DFT results

| Compound | Case | Method | Mean Al-S bond length between added atoms and substrate [Å] |
|---|---|---|---|
| fcc Al(111) with one adsorbed S atom per cell | 111 Å² surface cell | r2SCAN meta-GGA | 2.34 |